crystal	case	functional	remark	trap energy E_T − E_V for the +4/+3 transition, with respect to the a-In3GaZn2O8 valence band [eV]	trap energy E_T − E_V for the +3/+2 transition, with respect to the a-In3GaZn2O8 valence band [eV]
an O vacancy with added S near the interface of amorphous HfO2 on amorphous In3GaZn2O8	0.1 Å into the amorphous HfO2 from interface 1	r²SCAN	one site in one model; a metastable level in HSE06; the glass itself may hold the carrier; includes a wider rearrangement of the stack; the same calculation in HSE06 missed its lab check	0.69	0.45